First-principles data

According to DFT-PBEsol, a neutral barium vacancy defect in Sn₃Ag₂Ba (P6/mmm) (36-atom simulation cell, with respect to the elemental phases) (remark: doubtful) has a formation energy of 2.78 eV. According to PET-MAD-S 1.6 (machine-learned potential), a neutral bismuth-on-magnesium antisite in BiRh₃Mg₃ (R3̄m) (28-atom simulation cell, with respect to the elemental phases) has a formation energy of 1.29 eV.